Calculated properties

At the SevenNet-l3i5 (machine-learned potential) level, Ge5Si7 (space group P3m1) shows a volume of 22 Å³/atom.